Calculated properties

W (Im-3m), randomly distributed substitutional Pt on W sites, c = 3.0/100 per lattice site | GGA-PBEsol | Fermi-level DOS per atom 0.53 states/(eV atom)